DFT-r2SCAN predicts that the (1 1 6) LaTh2Si6 surface [No. 141] has an E_surf of 0.84 J/m2.

the Bethe-Salpeter equation (on r2SCAN's bands) predicts that YAlO3 [No. 62] has a BSE-calculated electron–hole binding energy of the lowest-lying spin-singlet exciton of 0.698 eV, an energy separation from S1 to the first bright excitonic state of 75 meV, an E(first non-dark singlet) − E(S1) of 75 meV, a total oscillator strength of the lowest bright exciton of 0.39 per nm³, a lowest bright exciton oscillator strength for optimally polarised light of 1.2 per nm³ and a ΔEST of 75.1 meV.

DFT-r2SCAN predicts that LiAg2Cl3 [P-3m1] has a formation energy of -1.10 eV per atom.

r2SCAN+rVV10 gives ZrTaSe4 [No. 10] a crystal density of 6.88 g/cm^3, a ΔE vs. competing phases of 38 meV per atom, a cohesive energy of 5.40 eV per atom and a DOS at the Fermi level of 0.35 per eV per atom.

DFT-r2SCAN gives Ti3Te2 [No. 139] a crystal density of 5.79 g/cm^3, a ΔE vs. competing phases of 76 meV per atom, a cohesive energy of 4.35 eV per atom and a DOS at the Fermi level of 0.64 per eV per atom.

DFT-r2SCAN gives Rb2Li2SiO4 [No. 2] a modulus of rigidity of 26 GPa and an elastic modulus (E) of 67 GPa.

r2SCAN+rVV10 gives LiPd2Bi [Fm-3m] a calculated electronic band gap of 0.00 eV.

DFT-r2SCAN predicts that the (4 1 1) RhCu8 surface [No. 139] has an E_surf of 1.80 J/m2.

DFT-r2SCAN predicts that orthorhombic LaInO3 has a modulus of rigidity of 63 GPa and an elastic modulus (E) of 167 GPa.

G₀W₀@HSE06 (with r2SCAN's spin-orbit coupling added) gives anti-Ruddlesden–Popper Ca4Bi2O (start: HSE06) a minimum direct G0W0 band gap with spin-orbit coupling (HSE06 starting point) of 1.78 eV and a G0W0+SOC offset of the lowest direct gap above the band gap (HSE06 starting point) of 0.26 eV.

DFT-r2SCAN gives the (1 0 0) AuBe5-type ZrNi5 surface a work function Φ of 4.70 eV.

DFT-r2SCAN predicts that CaZn2 [No. 194] has a crystal density of 4.86 g/cm^3, a ΔE vs. competing phases of 21 meV per atom, a cohesive energy of 1.97 eV per atom and a DOS at the Fermi level of 0.43 per eV per atom.

DFT-r2SCAN gives Li2MgZnN2 [No. 160] a bulk modulus B0 of 116 GPa.

DFT-r2SCAN gives Cs2Te2 [No. 55] a crystal density of 4.71 g/cm^3, a ΔE vs. competing phases of -33 meV per atom and a cohesive energy of 2.56 eV per atom.

DFT-HSE06 gives LiLa4CuO8 [No. 65] a calculated electronic band gap of 2.63 eV.

r2SCAN+U gives Fe5Cr(PO4)6 [C2/m] a bulk modulus B0 of 114 GPa.